{"compound": "hydrolysis of the Si–N bond in the silicon nitride cluster model Si(NH2)2(OH)-NHSiH3 by water in aqueous solution", "system": "1 further explicit water, in pure water, associative path", "method": "ωB97M-V/SMD//B3LYP-D4", "remark": "this method missed its lab check", "electronic energy change on forming the reactant complex from the isolated reactants [kJ/mol]": -36.2, "electronic energy change from the isolated reactants to the first TS (silicon–oxygen bond formation and 2 hydrogen transfers) [kJ/mol]": 21.4, "electronic energy of adduct IM1 with respect to the separated reactants [kJ/mol]": -66.4, "electronic energy of TS2 (H transfer) relative to the separated reactants [kJ/mol]": -11.4, "electronic energy change on forming the second intermediate (an adduct) from the isolated reactants [kJ/mol]": -13.0, "electronic energy of the third transition state (hydrogen transfer) with respect to the separated reactants [kJ/mol]": -10.7}
{"compound": "water-induced Mo–O bond scission in aqueous MoO2(OH)-OMoO2OH (a molecular model of MoO3)", "system": "4 further explicit waters, in pure water, hydrolysis", "method": "ωB97M-V/SMD//B3LYP-D4", "remark": "this method missed its lab check; includes the metal's uptake of water; the metal may hold too few waters; forms with a further bridge, which can be much lower, were left out", "electronic energy change on forming the reactant complex from the isolated reactants [kJ/mol]": -90.1, "transition-state electronic energy for Mo–O bond cleavage relative to separated reactants [kJ/mol]": -47.8, "ΔE_elec of the product complex vs. separated reactants [kJ/mol]": -72.3}
{"compound": "the aqueous cleavage of the W-O bond of WO2(OH)-OWO2OH (a cluster model of WO3) by HCl", "system": "3 further explicit waters, etchant at 1 mol/L, its parts already together, a path on which the metal first binds the new group", "method": "ωB97M-V/SMD//B3LYP-D4", "remark": "this method missed its lab check; includes the metal's uptake of water; the metal may hold too few waters; forms with a further bridge, which can be much lower, were left out", "electronic energy change on forming the reactant complex from the isolated reactants [kJ/mol]": -107.2, "E_el(intermediate) − E_el(separated reactants) with the bond intact and a new non-H2O ligand on the metal [kJ/mol]": -127.3, "electronic energy of the second transition state (W–O bond breaking) with respect to the isolated reactants [kJ/mol]": -76.6, "ΔE_elec of the product complex vs. separated reactants [kJ/mol]": -90.9}
{"compound": "Si–H bond breaking in the native-oxide-on-silicon model Si(OSiH3)2(SiH3)–H by the OH⁻ anion and N(CH3)4⁺ cation in aqueous solution", "system": "3 further explicit waters, etchant at 1 mol/L, its parts already together, associative path", "method": "ωB97M-V/SMD//B3LYP-D4", "remark": "this method missed its lab check", "electronic energy change on forming the reactant complex from the isolated reactants [kJ/mol]": -38.8, "ΔE_elec of TS1 (Si–O formation, H transfer) vs. separated reactants [kJ/mol]": -29.4, "electronic energy of adduct IM1 with respect to the separated reactants [kJ/mol]": -88.5, "electronic energy of the second transition state (Si–H bond breaking) with respect to the isolated reactants [kJ/mol]": -51.9, "electronic energy ΔE of intermediate 2 (after bond scission, with a new group bound to the centre) referenced to the free reactants [kJ/mol]": -53.1, "electronic energy of the third transition state (hydrogen transfer) with respect to the separated reactants [kJ/mol]": -53.5}
{"compound": "aqueous Ge(SiH3)3-SiH3 + NH2O⁻ reaction (Ge–Si cleavage, SiGe cluster model)", "system": "3 further explicit waters, etchant at 1 mol/L, direct path with no adduct", "method": "ωB97M-V/SMD//B3LYP-D4", "remark": "this method missed its lab check", "electronic energy change on forming the reactant complex from the isolated reactants [kJ/mol]": -32.9, "ΔE_elec of the intermediate (bond ruptured, new substituent on the central atom) relative to infinitely separated reactants [kJ/mol]": 61.7, "ΔE_TS2 vs. isolated reactants, Ge-O formation + H transfer [kJ/mol]": 96.8, "ΔE_elec of the product complex vs. separated reactants [kJ/mol]": -8.1}
{"compound": "the aqueous cleavage of the Si-F bond of Si(OH)3-F by OH⁻", "system": "2 further explicit waters, etchant at 1 mol/L, associative path", "method": "ωB97M-V/SMD//B3LYP-D4", "remark": "this method missed its lab check", "electronic energy change on forming the reactant complex from the isolated reactants [kJ/mol]": -96.8, "ΔE_elec of TS1 (Si–O formation, H transfer) vs. separated reactants [kJ/mol]": -52.7, "electronic energy ΔE of the addition intermediate referenced to the free reactants [kJ/mol]": -110.8, "electronic energy of the second transition state (Si–F bond breaking) with respect to the isolated reactants [kJ/mol]": -93.3, "ΔE_elec of the product complex vs. separated reactants [kJ/mol]": -120.5}
{"compound": "aqueous-phase Si-C bond scission by acidic hydrolysis (H3O⁺) in the SiF3-CH2Si(OH)3 cluster model of SiC or SiCO", "system": "3 further explicit waters, etchant at 1 mol/L, associative path", "method": "ωB97M-V/SMD//B3LYP-D4", "remark": "this method missed its lab check; probably too high, as the hydronium must stay beside the bond", "electronic energy change on forming the reactant complex from the isolated reactants [kJ/mol]": -40.2, "ΔE_elec of TS1 (Si–O formation, H transfer) vs. separated reactants [kJ/mol]": 26.7, "electronic energy ΔE of the addition intermediate referenced to the free reactants [kJ/mol]": -13.6, "ΔE(TS2, Si–C cleavage + H transfer) vs. separated reactants [kJ/mol]": 114.2, "ΔE_elec of the product complex vs. separated reactants [kJ/mol]": -106.4}